{"formula": "m-zirconium(IV) oxide", "case": "oxygen self-interstitial (Oᵢ), charge 0, on the O site with 3 Zr at 2.05 to 2.16 Å, atom: Zr with 8 O at 2.09 to 2.31 Å, 2.2 Å from the defect", "xc": "r2SCAN", "net Bader charge on Zr in the ground state [e]": 2.65, "change in Zr Bader charge relative to the perfect crystal [e]": -0.01}